At the r2SCAN level, monoclinic La3Y7 (space group C2/m, No. 12) shows a 5d-projected electron count per La site in the occupied bands of 2.5, an occupied La 5d band center relative to the Fermi level of -0.98 eV, a 4f-projected electron count per La site in the occupied bands of 0.1, an occupied La 4f band center relative to the Fermi level of -0.51 eV, a 4d-projected electron count per Y site in the occupied bands of 1.9 and an occupied Y 4d band center relative to the Fermi level of -0.87 eV.
According to r2SCAN, trigonal Ac3Ga6O14 (space group P321, No. 150) has a 5f-projected electron count per Ac site in the occupied bands of 0.4, an occupied Ac 5f band center relative to the Fermi level of -1.97 eV, a 2p-projected electron count per O site in the occupied bands of 4.9 and an occupied O 2p band center relative to the Fermi level of -1.79 eV.
According to r2SCAN, CuAgAuZn2 (space group Cmcm) has a 3d-projected electron count per Zn site in the occupied bands of 10 and an occupied Zn 3d band center relative to the Fermi level of -7.82 eV.
At the r2SCAN level, ScCoRhSn (space group F-43m) shows a 5s-projected electron count per Sn site in the occupied bands of 1.3, an occupied Sn 5s band center relative to the Fermi level of -8.57 eV, a 5p-projected electron count per Sn site in the occupied bands of 3.1 and an occupied Sn 5p band center relative to the Fermi level of -3.70 eV.